With HSE06 on r2SCAN+rVV10 geometries, we obtain for F-substituted 2H-MoS2 (P63/mmc, 6.25% of the S sublattice, 2.3×10²¹ dopants/cm³) (bulk vdW solid, neutral dopant array, undoped-host lattice parameters from r2SCAN+rVV10, site point group m, SOC off) (remark: not checked against measurements; another form is close in energy, and other methods may prefer it) a height of the K conduction valley above the conduction band minimum, undoped host of 0.003 eV and a variation with doping of Ec,K − E_CBM of -0.046 eV.